Calculated properties

W-4Re (ε_glide = −1%, ε_normal = +1%)
functional: PBE in a virtual crystal
remark: counted from the easy core
hard-core energy E_hard: 131 meV per b